{"formula": "La2CrO2Se2", "sg": "P-1", "case": "at 600 K", "xc": "r2SCAN meta-GGA", "cubic force at classical thermal amplitudes (% of harmonic)": 25, "four-phonon share of heat-carrying phonon scattering in per cent": 24, "wave-like tunneling share of κL in percent": 14}